Calculated properties

1. VCr3 (space group #63), (001)-oriented surface, 6.0 Å thick: PET-OMat-S (machine-learned potential) surface energy 3.1 J m-2
2. Mn3Sb2 (space group R-3m), (10-11) surface, 4.5 Å film: GGA-PBEsol (remark: doubtful) surface energy 0.9 J m-2
3. Pd4Ag (space group #71), (110)-oriented surface, 9.0 Å thick: rev-vdW-DF2 (remark: doubtful: it includes the strain energy of another functional's geometry) surface energy 1.6 J m-2
4. Yb3AuIn3Ge2 (space group #189), (10-10)-oriented surface, 18.9 Å thick: GGA-PBEsol surface energy 0.9 J m-2
5. fluorite calcium difluoride, (311)-oriented surface, 11.4 Å thick: vdW-DF3-opt2 (remark: doubtful: it includes the strain energy of another functional's geometry) surface energy 1.1 J m-2; vs experiment: CaF2 (Fm-3m): surface energy = 0.45 J/m² (experimental)
6. TiTaWAl (space group F-43m), (110) surface, 6.7 Å film: r2SCAN meta-GGA surface energy 2.4 J m-2
7. K2AuCoO4 (space group #38), (010)-oriented surface, 6.6 Å thick: GGA-PBEsol surface energy 0.2 J m-2
8. TiCuAl (space group P-6m2), (11-20) surface, 10.5 Å film: PET-OMat-S (machine-learned potential) surface energy 1.7 J m-2
9. ZrAg4 (space group #71), (001)-oriented surface, 7.3 Å thick: SCAN+rVV10 (remark: doubtful: it includes the strain energy of another functional's geometry) surface energy 1.2 J m-2
10. MgZrPdCu (space group #216), (110)-oriented surface, 9.1 Å thick: EAM (force field) surface energy 1.4 J m-2
11. TaPd2Cu (space group #139), (100)-oriented surface, 3.8 Å thick: EAM (force field) surface energy 1.8 J m-2
12. Nb5Cr4Fe (space group #123), (101)-oriented surface, 6.0 Å thick: optB88-vdW (remark: doubtful: it includes the strain energy of another functional's geometry) surface energy 3.0 J m-2